With rev-vdW-DF2, we obtain for CO2 [Pbcn] an effective mass of electrons of 0.73 m0.
Calculations on CrMoV2 [P4/mmm] with PET-OMat-S (machine-learned potential) yield a bulk modulus of 216 GPa.